crystal & space group & system & method & remark & result \\
\hline
(100) Y4AsS3 surface & I4/mmm, tetragonal & - & DFT (r2SCAN) & - & E_vac − EF 2.4 eV \\
Ag3V2O8 & P-1, triclinic & - & r2SCAN+U & - & G 25 GPa; Young's modulus 66 GPa \\
Ho2O2(SO4) & C2/c & - & r2SCAN+rVV10 & - & volume per atom 11 Å³/atom \\
TaV2W2Si10 & P6222, hexagonal & - & DFT (r2SCAN) & - & heat of formation -0.4 eV per atom \\
(210) RuAuBe2 surface & Fm-3m, cubic & - & r2SCAN+rVV10 & - & E_vac − EF 4.7 eV \\
BaAg2F4 & Pnma, orthorhombic & - & DFT (r2SCAN) & - & B0 55 GPa \\
PrAsTe & Pnma, orthorhombic & - & DD-r2SCANH & 4f levels left out & calculated band gap Eg 0.4 eV \\
BaTa4O6 & P4/mmm & - & Boltzmann equation in the hybrid HSE06 & - & off-diagonal fraction κOD/κL at 300 K from phonon Boltzmann transport at the HSE06 level 1.12 %; average fractional linewidth Γ/ω at T = 300 K from the HSE06 phonon BTE 0.70 % \\
AuSn3Se2 & I4/mmm, tetragonal & - & r2SCAN+rVV10 & - & heat of formation -0.3 eV per atom \\
CaZn5 & P6/mmm, hexagonal & - & r2SCAN with the coupling to phonons & - & γ (r2SCAN) 6.25 mJ/(mol K²) \\
Ba4As3 & I-43d, cubic & - & r2SCAN+rVV10 & - & current spin polarization P (majority minus minority) -1 %; square root of the Fermi-surface average of v_F² 1.47 10⁵ m/s; ωp,min over all directions 1.41 eV; electron mean free path–resistivity product λρ_0 42.9 10⁻¹⁶ Ω m²; (ρλ)_min (best transport axis) 42.9 10⁻¹⁶ Ω m²; ρλ figure of merit along the least favorable axis 42.9 10⁻¹⁶ Ω m² \\
CaAg10Al2 & Fmmm, orthorhombic & - & DFT (PBEsol) & - & intrinsic resistivity at 300 K 10 μΩ cm \\
yttrium indium oxide & Ibca, orthorhombic & - & DFT (r2SCAN) & - & G 59 GPa; Young's modulus 156 GPa \\
(120) NbMoC surface & Fdd2, orthorhombic & - & DFT (r2SCAN) & - & surface formation energy 2.8 J/m2 \\
Mg2Ni3P & R-3m & - & DFT (r2SCAN) & - & r2SCAN resistivity of a square wire of width 8 nm at 300 K, including any spin-orbit correction 14.6 μΩ cm; r2SCAN Drude scattering time τ of electrons at 300 K, including any SOC correction 12.0 fs; phonon contribution to the electrical resistivity at 77 K (Ziman formula) 1.72 μΩ cm; unscreened free-carrier plasma energy (r2SCAN meta-GGA, any SOC correction included) 5.04 eV; (1/ρ)(dρ/dT) of the phonon-limited resistivity at 300 K in r2SCAN with any SOC correction 0.388 % per K; resistivity anisotropy ρ_max/ρ_min (r2SCAN, with any spin-orbit correction) 2.80 \\
CaAl2O4 & P21/c & temperature: 300 & DFT (r2SCAN) & - & Γ_4ph/Γ_total of heat-carrying phonons at 300 K (r2SCAN, BTE) 11.4 %; phonon mean free path at which the normalized cumulative κL reaches 0.5 (BTE with r2SCAN, T = 300 K) 16.3 nm \\